First-principles data

formula & case & method & remark & Bader charge of W (ground state) [e] & Bader charge of W (with the core hole, counting its charge) [e] & range of the initial-state W 4f7/2 shifts over the like atoms (highest less lowest) [eV] \\
\hline
bare W(110) & surface W atom (bonded to 10 W, and to C and W of the adsorbate; level with the adsorbate-free surface's top heavy atom; one of 2 alike) beside the adsorbed product of the step W(CO)6 → W(CO)5* + CO*, coverage 0.88 per nm² & r2SCAN on r2SCAN+rVV10 geometries & the product may have lower forms & 0.20 & -0.41 & 0.33 \\